DFT results

1. clean Ru(0001) vs. SiOCH modelled as methylated a-SiO2 with 2.8 Si-CH3/nm² and 1.4 OH/nm², initial uptake of tricarbonyl(2,3-dimethylbutadiene)ruthenium after the inhibitor trimethoxy(propyl)silane (100 Pa; a layer with a one-molecule gap in each cell wherever it stays), precursor supplied at 10 Pa: transition-state theory on r2SCAN+rVV10 (no better than guessing on published processes) (remark: this method missed its lab check on sticking probabilities; first steps on ideal surfaces, not a film's selectivity; one patch of a glass that a learned potential made; the limits are for a further step that takes 1 s or no time; the slab may have a lower form; this approach missed its lab check on selectivity; uptake on Ru(0001) is rough; uptake on SiOCH may be too low) lower limit of log10 of the uptake rate on Ru(0001) over that on SiOCH (250 °C) 12.0, lower limit of log10 of the uptake rate on Ru(0001) over that on SiOCH (350 °C) 11.1, upper limit of log10 of the uptake rate on Ru(0001) over that on SiOCH (250 °C) 13.6, upper limit of log10 of the uptake rate on Ru(0001) over that on SiOCH (350 °C) 13.7